First-principles data

2H-molybdenum disulfide, defect pair of a substitutional F impurity at the S site and a substitutional O impurity at the S site (FS–OS), 2H phase, experimental lattice parameters, 0 charge state, Cs symmetry by DFT-r2SCAN -> mean separation of the defect's oxygen atom from 3 neighbouring molybdenum atoms 2.036 Å, mean separation of the defect's fluorine atom from 2 neighbouring molybdenum atoms 2.149 Å, total spin moment m_spin 1 Bohr magnetons